Computed values

r2SCAN+rVV10 gives AuCa35N12Te18 [P1] (remark: the magnetic order is undecided) a magnetic moment of 0.02 μB/atom.